## intermetallic ScNbMo₂ in P2/m
PET-MAD-S 1.6 (machine-learned potential) results
lowest q = 0 optical phonon frequency ν_opt (minus sign if imaginary): 146.3 cm-1

## wurtzite SiGe in P63mc, -4.5% uniaxial strain along [11-20]
GGA-PBE results
lowest q = 0 optical phonon frequency ν_opt (minus sign if imaginary): 70.06 cm-1

## CaMg₂Sb₂ (calcium magnesium antimonide) in P3̄m1
GGA-PBEsol results
lowest q = 0 optical phonon frequency ν_opt (minus sign if imaginary): 77.94 cm-1
mean high-frequency relative permittivity: 10.69
mean long-wavelength refractive index: 3.270

## ZrNF in F-43m
GGA-PBEsol results
lowest q = 0 optical phonon frequency ν_opt (minus sign if imaginary): 258.6 cm-1
mean high-frequency relative permittivity: 6.832
mean long-wavelength refractive index: 2.614
birefringence Δn (ne − no): 0.000

## ordered Hf₀.₅Zr₀.₅GeS₄ in P2
MACE-MPA-0 (machine-learned potential) results
lowest q = 0 optical phonon frequency ν_opt (minus sign if imaginary): 37.74 cm-1

## R8 Si in R3̄, -1% biaxial strain parallel to (0001)
PET-MAD-S 1.6 (machine-learned potential) results
lowest q = 0 optical phonon frequency ν_opt (minus sign if imaginary): 137.5 cm-1

## Sn2CdZnO4 in P4/mmm
SevenNet-l3i5 (machine-learned potential) results
lowest q = 0 optical phonon frequency ν_opt (minus sign if imaginary): -311.1 cm-1

## Hf2W2C3 in R-3m
PET-OMat-S (machine-learned potential) results
lowest q = 0 optical phonon frequency ν_opt (minus sign if imaginary): 41.07 cm-1